CoPt(100) on a t-HfO2(100) substrate; r²SCAN+rVV10; smallest cross-interface atomic separation: 1.94 angstrom; interface dipole potential: 1.03 eV
HfGa3 contact to Ge(110); r²SCAN with HSE06 band edges (remark: this method failed its lab check); electron Schottky barrier: 0.51 eV; hole Schottky barrier: 0.14 eV
a-SiO2/largely crystalline HfO2 stack with a dipole layer of 75% B/25% Sn oxide; r²SCAN with HSE06's opening (remark: a learned potential made the glass); calculated slab energy gap (Ec − Ev): 4.228 eV
BeF2(10-10) on top of BeSe(110); r²SCAN+rVV10 with HSE06 band edges; valence band lineup (film measured from the substrate): -5.91 eV; conduction band lineup (film measured from the substrate): 1.82 eV
AlInAs2(100) [zincblende (110)] on an YScO3(001) substrate; r²SCAN+rVV10; ideal work of separation: 1.94 J m⁻²; smallest cross-interface atomic separation: 1.79 angstrom; interface dipole potential: 1.45 eV
Y0.7Ti0.3O1.65/GaN stack; r2SCAN (remark: a learned potential made the glass); mass density of the insulator: 4.665 g/cm^3; relative permittivity of the insulating film at optical frequencies: 4.083
N_Si substitutional impurity at the Sc3Si5(11-20)∥Si(001) interface, 1.12×10¹⁴/cm²; HSE06 (remark: another sort of site lies lower; an idealized interface; the same calculation in r2SCAN failed its lab check); dopant energy on the Si lattice site in the third Si atomic layer from the interface, relative to the primary interface site: 1.01 eV; E_rel of the interface interstitial vs. the main interface site: -0.84 eV; ΔE_site (Si-substitutional, at interface, main interface site = 0): 0.00 eV; relative energy (Si site in bulk-like Sc3Si5 vs. main interface site): 0.16 eV
Y2In contact to 6H-SiC(000-1); r2SCAN; interface energy: 1.17 J m⁻²
IrTe2 contact to SiGe(110); r²SCAN with HSE06 band edges (remark: this method failed its lab check); electron Schottky barrier: 0.84 eV; hole Schottky barrier: 0.20 eV
HfN contact to diamond(110); r2SCAN; interface energy: 4.02 J m⁻²
β-Ga1.25Al0.75O3/β-Al1.25In0.25Ga0.5O3 heterojunction grown on β-Ga1.25Al0.75O3(001); a dielectric-dependent hybrid + spin-orbit coupling (remark: this method failed a lab check: barrier for holes); valence band lineup (first layer measured from the second layer): 0.129 eV
gallium occupying germanium or silicon sites at the interface of silicon grown on (001)-oriented Si0.75Ge0.25, 1.66×10¹⁴/cm²; r2SCAN (remark: the alloy is an ordered stand-in); relative energy (Si site in bulk-like Si0.75Ge0.25 vs. main interface site): 0.00 eV; relative energy (Ge site in bulk-like Si0.75Ge0.25 vs. main interface site): 0.02 eV; energy at the Si site in the sixth atomic layer of Si0.75Ge0.25 relative to the main interface site: -0.02 eV; E(Ge site, Si0.75Ge0.25 atomic layer 3) − E(main interface site): 0.03 eV; E(Si site, Si0.75Ge0.25 atomic layer 3) − E(main interface site): 0.00 eV; energy difference ΔE (Si site in the 2nd Si0.75Ge0.25 atomic plane minus main interfacial site): 0.01 eV
Hf(10-11) on a Tl(0001) substrate; r²SCAN+rVV10; ideal work of separation: 2.20 J m⁻²; smallest cross-interface atomic separation: 3.00 angstrom; CPD: 0.26 eV
Ag(100) on a CaSb2O6(10-12) substrate; r²SCAN+rVV10; smallest cross-interface atomic separation: 2.21 angstrom; interface dipole potential: -1.03 eV
V3Si on ZnTe(110); r²SCAN with HSE06 band edges (remark: this method failed a lab check: a barrier's change between two contacts on one III–V crystal; this method failed a lab check: a barrier's change between two nitrides or other such compounds on Si or Ge); electron Schottky barrier: 0.93 eV; hole Schottky barrier: 1.03 eV
Si0.7Nb0.3O2.15/ML MoS2 stack; r2SCAN (remark: a learned potential made the glass; this method failed its lab check); mass density of the insulator: 2.490 g/cm^3; relative permittivity of the insulating film at optical frequencies: 2.463
P-4m2 AlGaAs2(100) [zincblende (110)] on I-42d ZnGeAs2(110); r²SCAN+rVV10; work of separation W_sep: 1.81 J m⁻²; min. cross-interface atomic distance: 2.42 angstrom; interface dipole energy: -0.13 eV
Y2O3/GaAs stack; r2SCAN (remark: a learned potential made the glass; this method failed its lab check); mass density of the insulator: 4.997 g/cm^3; relative permittivity of the insulating film at optical frequencies: 3.810
AlSb0.8125As0.1875/InAs heterojunction grown on InAs0.875P0.125(001); HSE06 + spin-orbit coupling; conduction band lineup (second layer measured from the first layer): -1.297 eV; valence band lineup (first layer measured from the second layer): 0.106 eV; calculated band gap of the first layer: 1.493 eV; calculated band gap of the second layer: 0.303 eV
Sb(0001) on a cubic BN(110) substrate; r²SCAN+rVV10; smallest cross-interface atomic separation: 3.40 angstrom; interface dipole potential: 0.08 eV
SbI3 on ZrS2; HSE06 with r²SCAN's spin-orbit shift; calculated band gap of the bottom layer: 1.981 eV; calculated band gap of the top layer: 2.416 eV
I4/mcm Co2B(101) on Cmcm BaZnOS(010); r²SCAN+rVV10 with HSE06 band edges (remark: this method failed a lab check: a barrier's change between two metals on one substrate); electron Schottky barrier: 1.08 eV; hole Schottky barrier: 2.30 eV
R-3c Ga2O3(10-11) on Pnma SrCaGe(100); r²SCAN+rVV10 with HSE06 band edges; valence band lineup (film measured from the substrate): -3.87 eV; conduction band lineup (film measured from the substrate): -0.09 eV
In0.375Al0.625P/In0.75Al0.25P on GaAs(001); HSE06 + spin-orbit coupling; conduction band lineup (second layer measured from the first layer): 0.126 eV; valence band lineup (first layer measured from the second layer): -0.265 eV; calculated band gap of the first layer: 2.141 eV; calculated band gap of the second layer: 2.002 eV
CuAlS2(110) on top of cubic ZnS(110); HSE06; valence band lineup (film measured from the substrate): 0.70 eV
Fm-3m Mg2Si(110) on R-3m NiBr2(0001); r²SCAN+rVV10 with HSE06 band edges; valence band lineup (film measured from the substrate): 2.11 eV; conduction band lineup (film measured from the substrate): -0.63 eV
Ti2AlN(0001) on a Si3Ge(112) [diamond structure (110)] substrate; r²SCAN+rVV10 (remark: this method failed a lab check: work of separation); ideal work of separation: 3.96 J m⁻²
MgPd(100) on a Lu2Ti2O7(100) substrate; r²SCAN+rVV10; smallest cross-interface atomic separation: 1.96 angstrom; interface dipole potential: -2.44 eV
Ta2Si contact to ZnO(0001); r2SCAN; interface energy: -1.08 J m⁻²
ZnGa2S4(100) on top of orthorhombic BiVO4(010); r²SCAN+rVV10 with HSE06 band edges; valence band lineup (film measured from the substrate): 1.38 eV; conduction band lineup (film measured from the substrate): 1.40 eV
GaSb/Al0.8125In0.1875Sb heterojunction grown on GaSb(001); HSE06 + spin-orbit coupling; conduction band lineup (second layer measured from the first layer): 0.413 eV; valence band lineup (first layer measured from the second layer): 0.305 eV; calculated band gap of the first layer: 0.589 eV; calculated band gap of the second layer: 1.307 eV
S impurity on the As site at the Pt(001)/GaAs(001) interface, 1.56×10¹⁴/cm²; r2SCAN (remark: an idealized interface; this method failed its lab check on Si and Ge); relative energy (As site in bulk-like GaAs vs. main interface site): 1.18 eV; relative energy when substituting for As in the 8th GaAs atomic layer (main interface site = 0): 0.89 eV; E(As site, 4th atomic layer of GaAs) − E(main interface site): 0.39 eV; energy difference ΔE (As site in the 2nd GaAs atomic plane minus main interfacial site): 0.00 eV